tetragonal InGe$_{2}$Bi (space group I$\bar{4}$2d) / r2SCAN+rVV10 / upshift of the highest-wavenumber Raman line at 1% compressive linear strain: 10.1 1/cm
monoclinic Ga$_{2}$IrSi$_{2}$ (space group C2/m) / r2SCAN / upshift of the highest-wavenumber Raman line at 1% compressive linear strain: 21.2 1/cm
ZrCo2Si2 (space group I4/mmm) / r2SCAN / upshift of the highest-wavenumber Raman line at 1% compressive linear strain: 28.2 1/cm
tetragonal Ru$_{2}$LuSi$_{2}$ (space group I4/mmm) / r2SCAN / upshift of the highest-wavenumber Raman line at 1% compressive linear strain: 31.4 1/cm
rhombohedral InSbTe$_{2}$ (space group R3m) / r2SCAN+rVV10 / upshift of the highest-wavenumber Raman line at 1% compressive linear strain: 1.30 1/cm
tetragonal LaCa$_{3}$Si$_{8}$ (space group P$\bar{4}$m2) / r2SCAN / upshift of the highest-wavenumber Raman line at 1% compressive linear strain: 20.3 1/cm
monoclinic Sc$_{2}$GeTe$_{4}$ (space group C2/m) / r2SCAN / upshift of the highest-wavenumber Raman line at 1% compressive linear strain: 6.18 1/cm
Tc2Si (space group Pnma) / r2SCAN / upshift of the highest-wavenumber Raman line at 1% compressive linear strain: 18.8 1/cm
stannite ZnCu$_{2}$SiTe$_{4}$ / r2SCAN+rVV10 / upshift of the highest-wavenumber Raman line at 1% compressive linear strain: 12.1 1/cm
Nb2NiSi2 (space group P4/mbm) / r2SCAN / upshift of the highest-wavenumber Raman line at 1% compressive linear strain: 21.9 1/cm
tetragonal Al$_{2}$GeTe (space group I$\bar{4}$2d) / r2SCAN / upshift of the highest-wavenumber Raman line at 1% compressive linear strain: 13.1 1/cm
orthorhombic Rh$_{3}$Sc$_{2}$Ge$_{5}$ (space group Cmc2$_{1}$) / r2SCAN / upshift of the highest-wavenumber Raman line at 1% compressive linear strain: 13.5 1/cm